the aqueous cleavage of the Y-O bond of Y(OH)2(H2O)-OY(OH)2(H2O) (a cluster model of Y2O3) by HCl, 3 further explicit waters, etchant at 1 mol/L, its parts already together, a path on which the metal first binds the new group by ωB97M-V/C-PCM//B3LYP-D4 (remark: this method missed its lab check; the change with temperature is unreliable; the metal has fewer neighbors than in many solids, so may react far more easily than its film; the metal may hold too few waters; ωB97M-V's barriers on metals are below measured ones; forms with a further bridge, which can be much lower, were left out) → common logarithm of the transition-state theory (TST) rate per bond per second with 1 molar pre-associated etchant at 80 °C 5.1
hydroxylated monoclinic HfO2(-111), with 2.3 terminal OH and 2.3 bridging OH per nm², band of the O-H stretch of hydrogen-bonded OH bonded to two Hf (the lower in wavenumber of 2 such; one mode per cell) at the reacting site after the step O-H* + Hf(OMe)4 → O-Hf(OMe)3* + MeOH, 1.3 nm² cell by DFT-PBEsol (remark: such values missed their lab check in r2SCAN+rVV10; the product may have lower forms) → harmonic vibrational frequency 2844 cm-1
TiC [Fm-3m], dissolved Ni, rich limits set by the pure elements or spontaneous vacancies, ignoring other compounds by optB86b-vdW on r2SCAN geometries (remark: not checked against measurements) → activation energy for interstitial diffusion at equilibrium under Ti-rich conditions, referenced to the most stable site 3.90 eV, activation energy for interstitial diffusion at equilibrium under C-rich conditions, referenced to the most stable site 3.63 eV
V2N [P-31m], vacancy-assisted aluminum migration, occupying the V lattice site, associated with a missing V atom by PBEsol on r2SCAN geometries (remark: not checked against measurements; activation energies built on it missed their lab check) → E_m in the (001) plane 2.72 eV, upper bound on the migration barrier for three-dimensional diffusion 2.89 eV, highest saddle-point energy for solute jumps, relative to the most stable solute–vacancy pair 1.31 eV
Nd-doped polar orthorhombic HfO2 (Pca2₁) with Nd on 6.25% of cation sites and charge-compensating vacancies on 1.56% of O sites, film orientation (111), biaxial strain +2%, alloy model: one Hf30Nd2O63 SQS, domain state: single, tensor axes: 1 = long axis, 3 = P direction from the fluorite reference by DFT (LDA) (remark: not checked against measurements) → d33,f (clamped film, out-of-plane) -0.29 pm/V
(10-14) MgCl2, reaction Mg(HCOO)* + Cl* + HCOOH(g) → Mg(HCOO)2* + HCl(g) at a top Mg atom (originally bonded to 5 Cl), 1.56 nm^2 surface supercell by ωB97M-V//r2SCAN+rVV10 (remark: not checked against measurements) → reaction energy of the ligand's uptake -0.20 eV
interstitial hydrogen in amorphous In2O3, simulation cell of 180 atoms, sample ID 7, Fermi level at the conduction band bottom, energies vs. ½H2 by DD-PBE0 (remark: a learned potential made the glass; the activation energy is too high, to judge by measurements) → sum of the lowest formation energy and the long-range migration barrier, charge +1 0.04 eV
Nb [Im-3m], Mn solute substituting for Nb at the screw dislocation with Burgers vector 1/2⟨111⟩, slip vector 1/2⟨111⟩, line sense along ⟨111⟩, one defect per 8.5 Å of dislocation length by RPBE on PBEsol geometries (remark: the same calculation in r2SCAN missed its lab check in other metals; only the best place tried, as it's hardly bound or is repelled) → E_b to the dislocation, positive if attractive 0.01 eV
bare Cu(100) surface, surface Cu atom (bonded to 8 Cu, and to O of the adsorbate; 0.1 Å above the adsorbate-free surface's top heavy atom; one of 3 alike) beside reacted MoO2Cl2 (split into ClMoO2 (on Cu) and Cl (on Cu)), surface concentration Γ = 0.99 nm⁻² by r2SCAN on r2SCAN+rVV10 geometries (remark: other products may be lower) → Bader charge on Cu in the ground state 0.15 e, Bader charge of Cu with the core hole (hole charge included) 0.64 e, max–min spread in initial-state Cu 2p3/2 chemical shifts among like atoms 0.39 eV
gas-phase dissociation SnMe3(CH2tBu) → SnMe3 + CH2tBu by r2SCAN-D4//ωB97X-D3(BJ) (remark: not checked against measurements) → BDE(0 K) 2.57 eV
V_O–F complex near the a-SiO2/a-InGaZnO4 interface, model 2, distance from interface 2 into the amorphous InGaZnO4: 2.1 Å by DFT-HSE06 (remark: one site in one model; not checked against measurements) → fluorine binding energy (positive when bound, relative to the free atom) for a charge-conserving reaction at q = +1 6.08 eV
amorphous indium gallium zinc oxide with an atomic ratio of In:Ga:Zn = 1:4:1, In atom (bonded to 6 O; 2.23 Å from the defect) at an O vacancy (charge 0; the missing O was bonded to 1 In and 2 Ga; nearest metals Ga at 1.3 Å, Ga at 1.6 Å, In at 2.2 Å, In at 3.4 Å and Ga at 3.4 Å) by LAK on r2SCAN geometries (remark: such values missed their lab check, which had only other elements; a learned potential made the glass) → indium-115 quadrupolar coupling C_Q 185 MHz
gaseous InHBr, name: bromohydridoindium by ωB97X-D3(BJ) → harmonic normal-mode frequency no. 1 of 3 counted from the lowest 252 cm-1, harmonic normal-mode frequency no. 2 of 3 counted from the lowest 429 cm-1, harmonic normal-mode frequency no. 3 of 3 counted from the lowest 1629 cm-1
delta-SnAu, r2SCAN-relaxed structure by PBEsol + Boltzmann transport with a constant mean free path (remark: not checked against measurements) → transverse ordinary magnetoresistance Δρ/ρ_0 (three-axis mean, B × mean free path = 100 T·nm) 0.80 %, transverse ordinary magnetoresistance Δρ/ρ_0 (three-axis mean, B × mean free path = 1000 T·nm) 28 %, longitudinal orbital magnetoresistance Δρ/ρ at Bℓ = 100 T nm, averaged over three axes 0.39 %, longitudinal orbital magnetoresistance Δρ/ρ at Bℓ = 1000 T nm, averaged over three axes 13 %
freestanding (112)-oriented tetragonal ZrO2 (P42/nmc) thin film with a thickness of 4 cation layers, indexing cell: 3.6 × 3.6 × 5.2 Å, adsorbates: none by r2SCAN on r2SCAN+rVV10 geometries (remark: not checked against measurements) → relative energy of the parent bulk polymorph, referenced to bulk monoclinic P21/c 79.8 meV per cation
ZnF2 (bulk) [P42/mnm], etch reaction ZnF2(s) + 2 pyridine(g) → ZnF2(py)2(g) (py = pyridine) by ωB97M-V//r2SCAN+rVV10 (remark: only r2SCAN+rVV10 has a lab check's verdict) → energy of the overall reaction per atom removed 0.64 eV
TiAl3 [I4/mmm], D0_22 structure, 0.2 at.% excess Ti by RPBE + dilute-defect thermodynamics (remark: the same calculation in r2SCAN missed its lab check on diffusion in compounds; a lower path may exist) → effective diffusion activation energy parallel to c at 300 °C, divacancy mechanism, including formation and migration terms 5.79 eV
amorphous indium gallium zinc oxide with an atomic ratio of In:Ga:Zn = 2:1:1, In atom (bonded to 5 O; 2.50 Å from the defect) at interstitial H (charge -1; as H on metal; nearest metals Zn at 1.7 Å, Zn at 1.7 Å, In at 2.5 Å, Ga at 3.0 Å and Zn at 3.2 Å) by DFT-r2SCAN (remark: such values missed their lab check, which had only other elements; a learned potential made the glass; usually not the lowest form at this charge) → indium-115 quadrupolar coupling C_Q 159 MHz, quadrupolar asymmetry parameter η_Q 0.05
dissociation of SiH(SiH3)2⁺ into SiH3SiH⁺ and SiH3 in the gas phase by ωB97M-V//ωB97X-D3(BJ) (remark: not checked against measurements) → dissociation energy D_0 3.45 eV
amorphous TiO2 with 4.1 OH/nm², bis(ethylcyclopentadienyl)ruthenium adsorbed on a full inhibitor layer of bis(dimethylamino)dimethylsilane (bound by SiMe2(NMe2)2 + H* → SiC4H12N* + C2H7N; 2.0 per nm²), 1.46 nm² supercell, gas pressure 10 Pa by transition-state theory on r2SCAN+rVV10 (remark: not checked against measurements; one patch of a glass that a learned potential made; with estimated vibrations) → log10 θ_eq of the intact molecule at 250 °C, neglecting reactions -7.3
SiC [F-43m], 30° Shockley partial, Burgers vector 1/6⟨112⟩, line along ⟨110⟩, glide plane (111), core structure: shuffle set, without the glide set's core column, dipole array with cores 14 Å apart by DFT-r2SCAN (remark: not checked against measurements; the cell has little or no gap, so it may not be converged) → shortest Si–C bond in the Si dislocation core 1.84 Å, maximum Si–C bond length at the Si core 1.96 Å
single Cl-for-Si substitution 2.8 Å deep in the Si/Ti-terminated C54-TiSi2(131) slab, axes chosen so that a < b < c by r2SCAN+rVV10 on rescaled rev-vdW-DF2 geometries (remark: the same calculation in rev-vdW-DF2 missed its lab check on pure metals) → incorporation energy of Cl in place of Si (Cl supplied by gaseous HCl minus ½ H2, displaced atom going to crystalline Si) 1.79 eV, energy change on moving the impurity to this site from an equivalent site 4.6 Å below the surface 0.07 eV
one added water molecule (whole or as two hydroxyls) in amorphous In-Zn oxide (In:Zn = 1:5), at a site beside a void where it rests at charge 0 as two hydroxyls, with O bonded to Zn at 1.94 Å, Zn at 2.08 Å, Zn at 2.12 Å, and O bonded to Zn at 1.95 Å, Zn at 1.99 Å, Zn at 2.44 Å, Fermi level at the conduction band minimum, against water vapour by DFT-r2SCAN (remark: a learned potential made the glass; not checked against measurements, and a related check on crystals missed; without dispersion; one site in one model; includes a lasting rearrangement of the glass) → formation energy in charge state 0 -1.28 eV
tetragonal (P42/nmc) Hf0.5Zr0.5O2 with Sc on 18.8% of the cation sites and compensating vacancies on 4.69% of the O sites, stress-free, one quasi-random Hf13Zr13Sc6O61 cell by DFT (LDA) (remark: not checked against measurements; the tetragonal cell is distorted, and is tetragonal only on average; nearer to cubic than to tetragonal) → shortest axis of the pseudocubic unit cell 5.026 Å, intermediate pseudo-cubic cell parameter 5.027 Å, longest pseudocubic lattice constant 5.029 Å